Relaxed structures from a DFT study of an ordered alloy with B on 1 of 16 Ge sites in Ge (Fd-3m); neutral Ge15B cell of symmetry F-43m, in shear on (111) along [11-2]

They can include metastable forms, forms that only their symmetry keeps from distorting, and reference structures, such as a clean host or a free molecule. Many lattices were held, and may come from another functional.

The crystal with its guest (Ge15B), relaxed in r2SCAN with the lattice free:
{"group": "F-43m", "cell": {"a": 11.136}, "sites": [["B", "4d", 0.25, 0.25, 0.75], ["Ge", "4c", 0.25, 0.25, 0.25], ["Ge", "16e", 0.1237, 0.1237, 0.3763], ["Ge", "16e", 0.1372, 0.1372, 0.8628], ["Ge", "24f", 0, 0, 0.2461]]}

The crystal with its guest (Ge15B), relaxed in r2SCAN with its shear strain held at 1.4% and its other strains free:
{"group": "Cm", "cell": {"a": 13.576, "b": 7.888, "c": 7.921, "beta": 125.53}, "sites": [["B", "2a", 0, 0, 0], ["Ge", "2a", 0.0038, 0.5, 0.0037], ["Ge", "2a", 0.374, 0, 0.6268], ["Ge", "2a", 0.374, 0, 0.1216], ["Ge", "2a", 0.3872, 0.5, 0.1129], ["Ge", "2a", 0.3873, 0.5, 0.6619], ["Ge", "2a", 0.4957, 0.5, 0.4956], ["Ge", "2a", 0.4998, 0, 0.4996], ["Ge", "4b", 0.113, 0.2256, 0.1131], ["Ge", "4b", 0.1264, 0.2474, 0.6266], ["Ge", "4b", 0.2498, 0.2538, 0.4959], ["Ge", "4b", 0.2498, 0.2538, 0.0034]]}

The crystal with its guest (Ge15B), relaxed in r2SCAN with its shear strain held at 3.5% and its other strains free:
{"group": "Cm", "cell": {"a": 13.485, "b": 7.91, "c": 7.993, "beta": 125.93}, "sites": [["B", "2a", 0.0001, 0, 0], ["Ge", "2a", 0.0039, 0.5, 0.0034], ["Ge", "2a", 0.3742, 0, 0.6275], ["Ge", "2a", 0.3744, 0, 0.1222], ["Ge", "2a", 0.3873, 0.5, 0.1129], ["Ge", "2a", 0.3873, 0.5, 0.6624], ["Ge", "2a", 0.4951, 0.5, 0.4946], ["Ge", "2a", 0.4995, 0, 0.4991], ["Ge", "4b", 0.1133, 0.2256, 0.1136], ["Ge", "4b", 0.1265, 0.2472, 0.627], ["Ge", "4b", 0.2496, 0.2537, 0.0027], ["Ge", "4b", 0.2496, 0.2538, 0.4956]]}

The crystal with its guest (Ge15B), relaxed in r2SCAN with its shear strain held at 7% and its other strains free:
{"group": "Cm", "cell": {"a": 13.351, "b": 7.944, "c": 8.115, "beta": 126.72}, "sites": [["B", "2a", 0.0001, 0, 0.0001], ["Ge", "2a", 0.0042, 0.5, 0.0034], ["Ge", "2a", 0.3752, 0, 0.629], ["Ge", "2a", 0.3753, 0, 0.1233], ["Ge", "2a", 0.3872, 0.5, 0.1125], ["Ge", "2a", 0.3875, 0.5, 0.6635], ["Ge", "2a", 0.4933, 0.5, 0.4925], ["Ge", "2a", 0.4993, 0, 0.4985], ["Ge", "4b", 0.1141, 0.2254, 0.1146], ["Ge", "4b", 0.1266, 0.2466, 0.6274], ["Ge", "4b", 0.249, 0.2532, 0.0012], ["Ge", "4b", 0.2493, 0.2535, 0.4954]]}

The crystal with its guest (Ge15B), relaxed in r2SCAN with its shear strain held at 10.5% and its other strains free:
{"group": "Cm", "cell": {"a": 13.231, "b": 7.989, "c": 8.237, "beta": 127.64}, "sites": [["B", "2a", 0.0005, 0, 0.0006], ["Ge", "2a", 0.0043, 0.5, 0.0032], ["Ge", "2a", 0.3756, 0, 0.6295], ["Ge", "2a", 0.3758, 0, 0.1237], ["Ge", "2a", 0.3874, 0.5, 0.1124], ["Ge", "2a", 0.3877, 0.5, 0.6643], ["Ge", "2a", 0.4923, 0.5, 0.4916], ["Ge", "2a", 0.4989, 0, 0.498], ["Ge", "4b", 0.1145, 0.2254, 0.115], ["Ge", "4b", 0.1266, 0.2464, 0.6275], ["Ge", "4b", 0.2488, 0.2531, 0.0005], ["Ge", "4b", 0.2489, 0.2534, 0.4953]]}

The crystal with its guest (Ge15B), relaxed in r2SCAN with its shear strain held at 14% and its other strains free:
{"group": "Cm", "cell": {"a": 13.136, "b": 8.032, "c": 8.365, "beta": 128.65}, "sites": [["B", "2a", 0.0007, 0, 0.0011], ["Ge", "2a", 0.0041, 0.5, 0.0033], ["Ge", "2a", 0.3761, 0, 0.63], ["Ge", "2a", 0.3763, 0, 0.1243], ["Ge", "2a", 0.3876, 0.5, 0.1123], ["Ge", "2a", 0.3881, 0.5, 0.6652], ["Ge", "2a", 0.4912, 0.5, 0.4905], ["Ge", "2a", 0.4985, 0, 0.4977], ["Ge", "4b", 0.115, 0.2255, 0.1155], ["Ge", "4b", 0.1268, 0.2462, 0.6275], ["Ge", "4b", 0.2482, 0.2529, 0.9996], ["Ge", "4b", 0.2486, 0.2533, 0.4953]]}

The crystal with its guest (Ge15B), relaxed in r2SCAN with its shear strain held at 17.5% and its other strains free:
{"group": "Cm", "cell": {"a": 13.058, "b": 8.073, "c": 8.496, "beta": 129.71}, "sites": [["B", "2a", 0.001, 0, 0.0014], ["Ge", "2a", 0.0038, 0.5, 0.003], ["Ge", "2a", 0.3767, 0, 0.1247], ["Ge", "2a", 0.3768, 0, 0.6304], ["Ge", "2a", 0.3881, 0.5, 0.1124], ["Ge", "2a", 0.3888, 0.5, 0.6662], ["Ge", "2a", 0.4901, 0.5, 0.4894], ["Ge", "2a", 0.4979, 0, 0.497], ["Ge", "4b", 0.1154, 0.2256, 0.116], ["Ge", "4b", 0.1271, 0.2462, 0.6278], ["Ge", "4b", 0.2476, 0.253, 0.9988], ["Ge", "4b", 0.2482, 0.2532, 0.4952]]}

The crystal with its guest (Ge15B), relaxed in r2SCAN with its shear strain held at 21% and its other strains free:
{"group": "Cm", "cell": {"a": 12.992, "b": 8.109, "c": 8.626, "beta": 130.85}, "sites": [["B", "2a", 0.0016, 0, 0.0019], ["Ge", "2a", 0.0038, 0.5, 0.0032], ["Ge", "2a", 0.3773, 0, 0.631], ["Ge", "2a", 0.3774, 0, 0.1254], ["Ge", "2a", 0.3889, 0.5, 0.1121], ["Ge", "2a", 0.3893, 0.5, 0.6674], ["Ge", "2a", 0.4884, 0.5, 0.488], ["Ge", "2a", 0.4972, 0, 0.4967], ["Ge", "4b", 0.1161, 0.2257, 0.1164], ["Ge", "4b", 0.1271, 0.246, 0.6275], ["Ge", "4b", 0.2472, 0.2529, 0.9979], ["Ge", "4b", 0.2477, 0.2532, 0.4952]]}

The crystal with its guest (Ge15B), relaxed in r2SCAN with its shear strain held at 24.5% and its other strains free:
{"group": "Cm", "cell": {"a": 12.941, "b": 8.135, "c": 8.759, "beta": 131.99}, "sites": [["B", "2a", 0.0018, 0, 0.0022], ["Ge", "2a", 0.0034, 0.5, 0.0027], ["Ge", "2a", 0.3785, 0, 0.6316], ["Ge", "2a", 0.3785, 0, 0.1264], ["Ge", "2a", 0.3899, 0.5, 0.1121], ["Ge", "2a", 0.3902, 0.5, 0.6695], ["Ge", "2a", 0.486, 0.5, 0.4857], ["Ge", "2a", 0.4964, 0, 0.4958], ["Ge", "4b", 0.117, 0.2256, 0.1173], ["Ge", "4b", 0.1275, 0.2457, 0.6279], ["Ge", "4b", 0.2464, 0.253, 0.9969], ["Ge", "4b", 0.2468, 0.2531, 0.495]]}

The crystal with its guest (Ge15B), relaxed in r2SCAN with its shear strain held at 28% and its other strains free:
{"group": "Cm", "cell": {"a": 12.899, "b": 8.153, "c": 8.891, "beta": 133.16}, "sites": [["B", "2a", 0.0021, 0, 0.0024], ["Ge", "2a", 0.0032, 0.5, 0.0028], ["Ge", "2a", 0.3801, 0, 0.1281], ["Ge", "2a", 0.3802, 0, 0.6328], ["Ge", "2a", 0.391, 0.5, 0.1112], ["Ge", "2a", 0.3912, 0.5, 0.672], ["Ge", "2a", 0.4821, 0.5, 0.4816], ["Ge", "2a", 0.4957, 0, 0.4952], ["Ge", "4b", 0.1183, 0.2254, 0.1185], ["Ge", "4b", 0.1278, 0.2448, 0.6281], ["Ge", "4b", 0.2454, 0.2528, 0.9955], ["Ge", "4b", 0.2457, 0.253, 0.4948]]}

The crystal with its guest (Ge15B), relaxed in r2SCAN with its shear strain held at 31.5% and its other strains free:
{"group": "Cm", "cell": {"a": 12.865, "b": 8.16, "c": 9.023, "beta": 134.34}, "sites": [["B", "2a", 0.0025, 0, 0.0028], ["Ge", "2a", 0.0028, 0.5, 0.0027], ["Ge", "2a", 0.3819, 0, 0.1301], ["Ge", "2a", 0.3821, 0, 0.6344], ["Ge", "2a", 0.3924, 0.5, 0.1102], ["Ge", "2a", 0.3925, 0.5, 0.6754], ["Ge", "2a", 0.4774, 0.5, 0.4767], ["Ge", "2a", 0.495, 0, 0.4946], ["Ge", "4b", 0.12, 0.2254, 0.12], ["Ge", "4b", 0.128, 0.2438, 0.6283], ["Ge", "4b", 0.2442, 0.2528, 0.994], ["Ge", "4b", 0.2445, 0.2529, 0.4942]]}

The crystal with its guest (Ge15B), relaxed in r2SCAN with its shear strain held at 35% and its other strains free:
{"group": "Cm", "cell": {"a": 12.825, "b": 8.157, "c": 9.004, "beta": 134.4}, "sites": [["B", "2a", 0.4999, 0.5, 0.997], ["Ge", "2a", 0.0002, 0, 0.507], ["Ge", "2a", 0.0002, 0.5, 0.9974], ["Ge", "2a", 0.0009, 0.5, 0.5298], ["Ge", "2a", 0.2134, 0, 0.3202], ["Ge", "2a", 0.2472, 0.5, 0.3623], ["Ge", "2a", 0.2523, 0, 0.8672], ["Ge", "2a", 0.2856, 0.5, 0.8921], ["Ge", "4b", 0.0001, 0.2252, 0.8775], ["Ge", "4b", 0.2496, 0.2476, 0.5065], ["Ge", "4b", 0.2509, 0.2524, 0.0078], ["Ge", "4b", 0.4996, 0.2426, 0.3718]]}

The crystal with its guest (Ge15B), relaxed in r2SCAN with its shear strain held at 26.04% and its other strains free:
{"group": "Cm", "cell": {"a": 12.918, "b": 8.142, "c": 8.815, "beta": 132.51}, "sites": [["B", "2a", 0.0019, 0, 0.0021], ["Ge", "2a", 0.0033, 0.5, 0.0028], ["Ge", "2a", 0.3791, 0, 0.1271], ["Ge", "2a", 0.3793, 0, 0.6322], ["Ge", "2a", 0.3903, 0.5, 0.1117], ["Ge", "2a", 0.3906, 0.5, 0.6704], ["Ge", "2a", 0.4846, 0.5, 0.4842], ["Ge", "2a", 0.496, 0, 0.4955], ["Ge", "4b", 0.1175, 0.2255, 0.1178], ["Ge", "4b", 0.1276, 0.2454, 0.6279], ["Ge", "4b", 0.2459, 0.2529, 0.9962], ["Ge", "4b", 0.2464, 0.253, 0.495]]}

The crystal with its guest (Ge15B), relaxed in PBEsol with its shear strain held at 1.4% and its other strains free:
{"group": "Cm", "cell": {"a": 13.546, "b": 7.873, "c": 7.905, "beta": 125.51}, "sites": [["B", "2a", 0, 0, 0], ["Ge", "2a", 0.0044, 0.5, 0.0042], ["Ge", "2a", 0.3738, 0, 0.627], ["Ge", "2a", 0.3739, 0, 0.1212], ["Ge", "2a", 0.3877, 0.5, 0.1123], ["Ge", "2a", 0.3878, 0.5, 0.6638], ["Ge", "2a", 0.495, 0.5, 0.4948], ["Ge", "2a", 0.4999, 0, 0.4997], ["Ge", "4b", 0.1125, 0.2245, 0.1126], ["Ge", "4b", 0.1265, 0.2469, 0.6268], ["Ge", "4b", 0.2498, 0.2543, 0.0039], ["Ge", "4b", 0.2498, 0.2545, 0.4952]]}

The crystal with its guest (Ge15B), relaxed in PBEsol with its shear strain held at 3.5% and its other strains free:
{"group": "Cm", "cell": {"a": 13.458, "b": 7.897, "c": 7.977, "beta": 125.93}, "sites": [["B", "2a", 0.0001, 0, 0.0001], ["Ge", "2a", 0.0045, 0.5, 0.0039], ["Ge", "2a", 0.3741, 0, 0.6277], ["Ge", "2a", 0.3743, 0, 0.1219], ["Ge", "2a", 0.3878, 0.5, 0.1123], ["Ge", "2a", 0.3879, 0.5, 0.6644], ["Ge", "2a", 0.4943, 0.5, 0.4939], ["Ge", "2a", 0.4997, 0, 0.4993], ["Ge", "4b", 0.1128, 0.2244, 0.1131], ["Ge", "4b", 0.1266, 0.2466, 0.6271], ["Ge", "4b", 0.2496, 0.2542, 0.0031], ["Ge", "4b", 0.2497, 0.2544, 0.495]]}

The crystal with its guest (Ge15B), relaxed in PBEsol with its shear strain held at 7% and its other strains free:
{"group": "Cm", "cell": {"a": 13.323, "b": 7.93, "c": 8.098, "beta": 126.72}, "sites": [["B", "2a", 0.0001, 0, 0.0002], ["Ge", "2a", 0.0044, 0.5, 0.0036], ["Ge", "2a", 0.3749, 0, 0.629], ["Ge", "2a", 0.3752, 0, 0.1231], ["Ge", "2a", 0.388, 0.5, 0.1123], ["Ge", "2a", 0.3883, 0.5, 0.6655], ["Ge", "2a", 0.4929, 0.5, 0.4922], ["Ge", "2a", 0.4992, 0, 0.4987], ["Ge", "4b", 0.1135, 0.2243, 0.1139], ["Ge", "4b", 0.1269, 0.2462, 0.6276], ["Ge", "4b", 0.249, 0.2539, 0.0017], ["Ge", "4b", 0.2492, 0.2543, 0.4945]]}

The crystal with its guest (Ge15B), relaxed in PBEsol with its shear strain held at 10.5% and its other strains free:
{"group": "Cm", "cell": {"a": 13.199, "b": 7.977, "c": 8.216, "beta": 127.67}, "sites": [["B", "2a", 0.0005, 0, 0.0005], ["Ge", "2a", 0.0046, 0.5, 0.004], ["Ge", "2a", 0.3753, 0, 0.63], ["Ge", "2a", 0.3755, 0, 0.1235], ["Ge", "2a", 0.3882, 0.5, 0.1119], ["Ge", "2a", 0.3887, 0.5, 0.6665], ["Ge", "2a", 0.4917, 0.5, 0.4909], ["Ge", "2a", 0.4986, 0, 0.4981], ["Ge", "4b", 0.114, 0.2244, 0.1145], ["Ge", "4b", 0.1268, 0.2461, 0.6274], ["Ge", "4b", 0.2486, 0.2539, 0.0008], ["Ge", "4b", 0.249, 0.2542, 0.4946]]}

The crystal with its guest (Ge15B), relaxed in PBEsol with its shear strain held at 14% and its other strains free:
{"group": "Cm", "cell": {"a": 13.094, "b": 8.02, "c": 8.338, "beta": 128.68}, "sites": [["B", "2a", 0.0007, 0, 0.0009], ["Ge", "2a", 0.0047, 0.5, 0.0041], ["Ge", "2a", 0.3759, 0, 0.6306], ["Ge", "2a", 0.3761, 0, 0.1241], ["Ge", "2a", 0.3884, 0.5, 0.1116], ["Ge", "2a", 0.389, 0.5, 0.6675], ["Ge", "2a", 0.4903, 0.5, 0.4896], ["Ge", "2a", 0.4983, 0, 0.4978], ["Ge", "4b", 0.1146, 0.2244, 0.115], ["Ge", "4b", 0.1269, 0.2459, 0.6274], ["Ge", "4b", 0.2482, 0.2537, 0], ["Ge", "4b", 0.2487, 0.254, 0.4946]]}

The crystal with its guest (Ge15B), relaxed in PBEsol with its shear strain held at 17.5% and its other strains free:
{"group": "Cm", "cell": {"a": 13.011, "b": 8.062, "c": 8.465, "beta": 129.76}, "sites": [["B", "2a", 0.0009, 0, 0.0012], ["Ge", "2a", 0.0046, 0.5, 0.004], ["Ge", "2a", 0.3768, 0, 0.6311], ["Ge", "2a", 0.3769, 0, 0.1248], ["Ge", "2a", 0.389, 0.5, 0.1115], ["Ge", "2a", 0.3895, 0.5, 0.6689], ["Ge", "2a", 0.4884, 0.5, 0.488], ["Ge", "2a", 0.498, 0, 0.4975], ["Ge", "4b", 0.1151, 0.2244, 0.1155], ["Ge", "4b", 0.1272, 0.2454, 0.6275], ["Ge", "4b", 0.2476, 0.2536, 0.9991], ["Ge", "4b", 0.2481, 0.2539, 0.4944]]}

The crystal with its guest (Ge15B), relaxed in PBEsol with its shear strain held at 24.5% and its other strains free:
{"group": "Cm", "cell": {"a": 12.88, "b": 8.102, "c": 8.718, "beta": 132.05}, "sites": [["B", "2a", 0.0022, 0, 0.0024], ["Ge", "2a", 0.0042, 0.5, 0.0038], ["Ge", "2a", 0.3793, 0, 0.6329], ["Ge", "2a", 0.3793, 0, 0.1275], ["Ge", "2a", 0.3915, 0.5, 0.1102], ["Ge", "2a", 0.392, 0.5, 0.6746], ["Ge", "2a", 0.4805, 0.5, 0.48], ["Ge", "2a", 0.4965, 0, 0.4964], ["Ge", "4b", 0.118, 0.2243, 0.1182], ["Ge", "4b", 0.1272, 0.2436, 0.6274], ["Ge", "4b", 0.2458, 0.2538, 0.9963], ["Ge", "4b", 0.2463, 0.254, 0.4942]]}

The crystal with its guest (Ge15B), relaxed in PBEsol with its shear strain held at 28% and its other strains free:
{"group": "Cm", "cell": {"a": 12.85, "b": 8.114, "c": 8.858, "beta": 133.2}, "sites": [["B", "2a", 0.0028, 0, 0.003], ["Ge", "2a", 0.0036, 0.5, 0.0033], ["Ge", "2a", 0.3814, 0, 0.6343], ["Ge", "2a", 0.3814, 0, 0.1296], ["Ge", "2a", 0.393, 0.5, 0.1092], ["Ge", "2a", 0.3933, 0.5, 0.6781], ["Ge", "2a", 0.4746, 0.5, 0.474], ["Ge", "2a", 0.4962, 0, 0.496], ["Ge", "4b", 0.1199, 0.2243, 0.1201], ["Ge", "4b", 0.1272, 0.242, 0.6274], ["Ge", "4b", 0.2447, 0.2537, 0.9948], ["Ge", "4b", 0.245, 0.2538, 0.4939]]}

The crystal with its guest (Ge15B), relaxed in PBEsol with its shear strain held at 21% and its other strains free:
{"group": "Cm", "cell": {"a": 12.951, "b": 8.09, "c": 8.597, "beta": 130.9}, "sites": [["B", "2a", 0.0014, 0, 0.0017], ["Ge", "2a", 0.0044, 0.5, 0.004], ["Ge", "2a", 0.3779, 0, 0.6319], ["Ge", "2a", 0.3779, 0, 0.1259], ["Ge", "2a", 0.39, 0.5, 0.1108], ["Ge", "2a", 0.3906, 0.5, 0.6712], ["Ge", "2a", 0.4854, 0.5, 0.485], ["Ge", "2a", 0.4972, 0, 0.497], ["Ge", "4b", 0.1163, 0.2244, 0.1166], ["Ge", "4b", 0.1272, 0.2448, 0.6274], ["Ge", "4b", 0.2468, 0.2536, 0.9979], ["Ge", "4b", 0.2473, 0.2539, 0.4944]]}

The crystal with its guest (Ge15B), relaxed in RPBE with its shear strain held at 1.4% and its other strains free:
{"group": "Cm", "cell": {"a": 13.873, "b": 8.061, "c": 8.095, "beta": 125.51}, "sites": [["B", "2a", 0.0001, 0, 0.0001], ["Ge", "2a", 0.0039, 0.5, 0.0037], ["Ge", "2a", 0.3739, 0, 0.6269], ["Ge", "2a", 0.3739, 0, 0.1214], ["Ge", "2a", 0.3878, 0.5, 0.1122], ["Ge", "2a", 0.3878, 0.5, 0.6638], ["Ge", "2a", 0.4956, 0.5, 0.4954], ["Ge", "2a", 0.4999, 0, 0.4997], ["Ge", "4b", 0.1125, 0.2243, 0.1126], ["Ge", "4b", 0.1264, 0.2471, 0.6266], ["Ge", "4b", 0.2498, 0.2538, 0.0033], ["Ge", "4b", 0.2498, 0.2539, 0.4958]]}

The crystal with its guest (Ge15B), relaxed in RPBE with its shear strain held at 3.5% and its other strains free:
{"group": "Cm", "cell": {"a": 13.78, "b": 8.083, "c": 8.168, "beta": 125.93}, "sites": [["B", "2a", 0.0002, 0, 0.0003], ["Ge", "2a", 0.004, 0.5, 0.0035], ["Ge", "2a", 0.3742, 0, 0.6276], ["Ge", "2a", 0.3743, 0, 0.122], ["Ge", "2a", 0.3878, 0.5, 0.1121], ["Ge", "2a", 0.3879, 0.5, 0.6644], ["Ge", "2a", 0.4949, 0.5, 0.4945], ["Ge", "2a", 0.4997, 0, 0.4993], ["Ge", "4b", 0.1128, 0.2243, 0.113], ["Ge", "4b", 0.1265, 0.2468, 0.6269], ["Ge", "4b", 0.2496, 0.2537, 0.0026], ["Ge", "4b", 0.2497, 0.2538, 0.4956]]}

The crystal with its guest (Ge15B), relaxed in RPBE with its shear strain held at 7% and its other strains free:
{"group": "Cm", "cell": {"a": 13.644, "b": 8.117, "c": 8.293, "beta": 126.72}, "sites": [["B", "2a", 0.0002, 0, 0.0004], ["Ge", "2a", 0.0038, 0.5, 0.0031], ["Ge", "2a", 0.3748, 0, 0.6287], ["Ge", "2a", 0.3751, 0, 0.1231], ["Ge", "2a", 0.3879, 0.5, 0.1121], ["Ge", "2a", 0.3882, 0.5, 0.6655], ["Ge", "2a", 0.4937, 0.5, 0.4931], ["Ge", "2a", 0.4993, 0, 0.4987], ["Ge", "4b", 0.1134, 0.2243, 0.1137], ["Ge", "4b", 0.1268, 0.2465, 0.6275], ["Ge", "4b", 0.2491, 0.2535, 0.0014], ["Ge", "4b", 0.2492, 0.2538, 0.4951]]}

The crystal with its guest (Ge15B), relaxed in RPBE with its shear strain held at 10.5% and its other strains free:
{"group": "Cm", "cell": {"a": 13.524, "b": 8.161, "c": 8.419, "beta": 127.64}, "sites": [["B", "2a", 0.0005, 0, 0.0008], ["Ge", "2a", 0.0039, 0.5, 0.0032], ["Ge", "2a", 0.3753, 0, 0.6294], ["Ge", "2a", 0.3755, 0, 0.1235], ["Ge", "2a", 0.388, 0.5, 0.1116], ["Ge", "2a", 0.3884, 0.5, 0.6664], ["Ge", "2a", 0.4925, 0.5, 0.4919], ["Ge", "2a", 0.499, 0, 0.4983], ["Ge", "4b", 0.1138, 0.2243, 0.1142], ["Ge", "4b", 0.1268, 0.2463, 0.6275], ["Ge", "4b", 0.2487, 0.2533, 0.0006], ["Ge", "4b", 0.249, 0.2536, 0.4951]]}

The crystal with its guest (Ge15B), relaxed in RPBE with its shear strain held at 14% and its other strains free:
{"group": "Cm", "cell": {"a": 13.421, "b": 8.204, "c": 8.547, "beta": 128.63}, "sites": [["B", "2a", 0.0008, 0, 0.0012], ["Ge", "2a", 0.004, 0.5, 0.0032], ["Ge", "2a", 0.3759, 0, 0.63], ["Ge", "2a", 0.3761, 0, 0.1241], ["Ge", "2a", 0.3882, 0.5, 0.1112], ["Ge", "2a", 0.3887, 0.5, 0.6673], ["Ge", "2a", 0.4913, 0.5, 0.4906], ["Ge", "2a", 0.4986, 0, 0.4979], ["Ge", "4b", 0.1143, 0.2243, 0.1147], ["Ge", "4b", 0.1269, 0.2461, 0.6276], ["Ge", "4b", 0.2483, 0.2532, 0.9999], ["Ge", "4b", 0.2487, 0.2535, 0.495]]}

The crystal with its guest (Ge15B), relaxed in RPBE with its shear strain held at 17.5% and its other strains free:
{"group": "Cm", "cell": {"a": 13.34, "b": 8.241, "c": 8.68, "beta": 129.7}, "sites": [["B", "2a", 0.0011, 0, 0.0016], ["Ge", "2a", 0.0039, 0.5, 0.0032], ["Ge", "2a", 0.3766, 0, 0.6307], ["Ge", "2a", 0.3767, 0, 0.1247], ["Ge", "2a", 0.3887, 0.5, 0.1109], ["Ge", "2a", 0.3893, 0.5, 0.6687], ["Ge", "2a", 0.4897, 0.5, 0.4892], ["Ge", "2a", 0.4979, 0, 0.4974], ["Ge", "4b", 0.1149, 0.2243, 0.1153], ["Ge", "4b", 0.1271, 0.2459, 0.6276], ["Ge", "4b", 0.2478, 0.2531, 0.9989], ["Ge", "4b", 0.2482, 0.2534, 0.4951]]}

The crystal with its guest (Ge15B), relaxed in RPBE with its shear strain held at 21% and its other strains free:
{"group": "Cm", "cell": {"a": 13.283, "b": 8.274, "c": 8.819, "beta": 130.83}, "sites": [["B", "2a", 0.0015, 0, 0.002], ["Ge", "2a", 0.0037, 0.5, 0.0031], ["Ge", "2a", 0.3774, 0, 0.6312], ["Ge", "2a", 0.3776, 0, 0.1256], ["Ge", "2a", 0.3895, 0.5, 0.1102], ["Ge", "2a", 0.3901, 0.5, 0.6706], ["Ge", "2a", 0.4875, 0.5, 0.487], ["Ge", "2a", 0.4974, 0, 0.497], ["Ge", "4b", 0.1157, 0.2243, 0.1159], ["Ge", "4b", 0.1273, 0.2455, 0.6277], ["Ge", "4b", 0.2471, 0.2531, 0.998], ["Ge", "4b", 0.2476, 0.2534, 0.4951]]}

The crystal with its guest (Ge15B), relaxed in RPBE with its shear strain held at 28% and its other strains free:
{"group": "Cm", "cell": {"a": 13.182, "b": 8.319, "c": 9.086, "beta": 133.15}, "sites": [["B", "2a", 0.0026, 0, 0.0029], ["Ge", "2a", 0.0032, 0.5, 0.0029], ["Ge", "2a", 0.3802, 0, 0.6332], ["Ge", "2a", 0.3802, 0, 0.1283], ["Ge", "2a", 0.3921, 0.5, 0.1082], ["Ge", "2a", 0.3923, 0.5, 0.6771], ["Ge", "2a", 0.479, 0.5, 0.4783], ["Ge", "2a", 0.4964, 0, 0.4961], ["Ge", "4b", 0.1184, 0.224, 0.1186], ["Ge", "4b", 0.1273, 0.2434, 0.6277], ["Ge", "4b", 0.2454, 0.2533, 0.9954], ["Ge", "4b", 0.2458, 0.2534, 0.4948]]}

The crystal with its guest (Ge15B), relaxed in RPBE with its shear strain held at 31.5% and its other strains free:
{"group": "Cm", "cell": {"a": 13.161, "b": 8.325, "c": 9.227, "beta": 134.34}, "sites": [["B", "2a", 0.0032, 0, 0.0033], ["Ge", "2a", 0.003, 0.5, 0.0028], ["Ge", "2a", 0.3828, 0, 0.1309], ["Ge", "2a", 0.3829, 0, 0.6353], ["Ge", "2a", 0.3931, 0.5, 0.1057], ["Ge", "2a", 0.3932, 0.5, 0.681], ["Ge", "2a", 0.4728, 0.5, 0.4723], ["Ge", "2a", 0.4956, 0, 0.4954], ["Ge", "4b", 0.1206, 0.2238, 0.1207], ["Ge", "4b", 0.1271, 0.2419, 0.6274], ["Ge", "4b", 0.2444, 0.2531, 0.994], ["Ge", "4b", 0.2445, 0.2531, 0.4945]]}

The crystal with its guest (Ge15B), relaxed in RPBE with its shear strain held at 24.5% and its other strains free:
{"group": "Cm", "cell": {"a": 13.224, "b": 8.303, "c": 8.951, "beta": 131.98}, "sites": [["B", "2a", 0.002, 0, 0.0023], ["Ge", "2a", 0.0037, 0.5, 0.0033], ["Ge", "2a", 0.3786, 0, 0.6322], ["Ge", "2a", 0.3789, 0, 0.1269], ["Ge", "2a", 0.3904, 0.5, 0.1093], ["Ge", "2a", 0.391, 0.5, 0.6732], ["Ge", "2a", 0.4842, 0.5, 0.4837], ["Ge", "2a", 0.4967, 0, 0.4966], ["Ge", "4b", 0.1168, 0.2241, 0.117], ["Ge", "4b", 0.1273, 0.2448, 0.6275], ["Ge", "4b", 0.2464, 0.253, 0.9968], ["Ge", "4b", 0.2468, 0.2534, 0.495]]}
